Compound & Space group & Theory & Result & experimental value \\
\hline
KNbOI4 & C2 & a calculation of effective masses (r²SCAN on HSE06's structure, without spin-orbit coupling) & distance from the electrons' edge to the other spin's 0.00 eV; electrons' distance to the next band at their edge 1.37 eV; holes' least distance to the next band, among the states near their edge 0.13 eV; hole mass in the lightest direction 0.61 mₑ; hole mass in the heaviest direction 32.53 mₑ; distance from the holes' edge to the other spin's 0.00 eV & - \\
monoclinic GaAlO3 & C2/m & a calculation of effective masses (r²SCAN on HSE06's structure, without spin-orbit coupling) & distance from the electrons' edge to the other spin's 0.00 eV; electrons' distance to the next band at their edge 2.32 eV; holes' least distance to the next band, among the states near their edge 0.32 eV; hole mass in the lightest direction 2.20 mₑ; hole mass in the heaviest direction 6.73 mₑ; distance from the holes' edge to the other spin's 0.00 eV & - \\
Sr3MoO6 & P21/c & a calculation of effective masses (r²SCAN on HSE06's structure, without spin-orbit coupling) & distance from the electrons' edge to the other spin's 0.00 eV; electrons' distance to the next band at their edge 0.24 eV; holes' least distance to the next band, among the states near their edge 0.00 eV; hole mass in the lightest direction 4.30 mₑ; hole mass in the heaviest direction 9.28 mₑ; distance from the holes' edge to the other spin's 0.00 eV & - \\
ordered Mg0.75Zn0.25S & Pmn21 & a calculation of effective masses (r²SCAN on HSE06's structure, without spin-orbit coupling) & distance from the electrons' edge to the other spin's 0.00 eV; electrons' distance to the next band at their edge 0.99 eV; holes' least distance to the next band, among the states near their edge 0.00 eV; hole mass in the lightest direction 0.66 mₑ; hole mass in the heaviest direction 2.65 mₑ; distance from the holes' edge to the other spin's 0.00 eV & - \\
LuAsO4 & I41/amd & a calculation of effective masses (r²SCAN on HSE06's structure, without spin-orbit coupling) & distance from the electrons' edge to the other spin's 0.00 eV; electrons' distance to the next band at their edge 2.22 eV; holes' least distance to the next band, among the states near their edge 0.00 eV; hole mass in the lightest direction 2.88 mₑ; hole mass in the heaviest direction 5.31 mₑ; distance from the holes' edge to the other spin's 0.00 eV & - \\
ordered ZnTe0.25S0.75 & R3m & a calculation of effective masses (r²SCAN on HSE06's structure, without spin-orbit coupling) & distance from the electrons' edge to the other spin's 0.00 eV; electrons' distance to the next band at their edge 1.00 eV; holes' least distance to the next band, among the states near their edge 0.00 eV; hole mass in the lightest direction 0.41 mₑ; distance from the holes' edge to the other spin's 0.00 eV; holes' distance to the next band at their edge 0.00 eV & - \\
cubic BAs & F-43m & a calculation of effective masses (r²SCAN on HSE06's structure, without spin-orbit coupling) & distance from the electrons' edge to the other spin's 0.00 eV; electrons' distance to the next band at their edge 1.18 eV; holes' least distance to the next band, among the states near their edge 0.00 eV; hole mass in the lightest direction 0.28 mₑ; hole mass in the heaviest direction 0.28 mₑ; distance from the holes' edge to the other spin's 0.00 eV & - \\
6H-SiC & P63mc & a calculation of effective masses (r²SCAN on HSE06's structure, without spin-orbit coupling) & distance from the electrons' edge to the other spin's 0.00 eV; electrons' distance to the next band at their edge 0.22 eV; holes' least distance to the next band, among the states near their edge 0.00 eV; hole mass in the lightest direction 1.19 mₑ; hole mass in the heaviest direction 1.21 mₑ; distance from the holes' edge to the other spin's 0.00 eV & hole mass = 1 m_e (6H) \\
K2GeF6 & P-3m1 & a calculation of effective masses (r²SCAN on HSE06's structure, without spin-orbit coupling) & distance from the electrons' edge to the other spin's 0.00 eV; electrons' distance to the next band at their edge 4.11 eV; holes' least distance to the next band, among the states near their edge 0.00 eV; hole mass in the lightest direction 13.64 mₑ; hole mass in the heaviest direction 43.52 mₑ; distance from the holes' edge to the other spin's 0.00 eV & - \\
Ca7Mo4O19 & C2/m & a calculation of effective masses (r²SCAN on HSE06's structure, without spin-orbit coupling) & distance from the electrons' edge to the other spin's 0.00 eV; electrons' distance to the next band at their edge 0.12 eV; holes' least distance to the next band, among the states near their edge 0.01 eV; hole mass in the lightest direction 3.50 mₑ; hole mass in the heaviest direction 13.42 mₑ; distance from the holes' edge to the other spin's 0.00 eV & - \\
α-zinc(II) chloride & - & a calculation of effective masses (r²SCAN on HSE06+D3's structure, without spin-orbit coupling) & distance from the electrons' edge to the other spin's 0.00 eV; electrons' distance to the next band at their edge 2.14 eV; holes' least distance to the next band, among the states near their edge 0.00 eV; hole mass in the lightest direction 1.96 mₑ; hole mass in the heaviest direction 2.03 mₑ; distance from the holes' edge to the other spin's 0.00 eV & - \\
AlTe & R-3m & a calculation of effective masses (r²SCAN on HSE06+D3's structure, without spin-orbit coupling) & distance from the electrons' edge to the other spin's 0.00 eV; electrons' distance to the next band at their edge 0.64 eV; holes' least distance to the next band, among the states near their edge 1.34 eV; hole mass in the lightest direction 0.15 mₑ; hole mass in the heaviest direction 1.05 mₑ; distance from the holes' edge to the other spin's 0.00 eV & - \\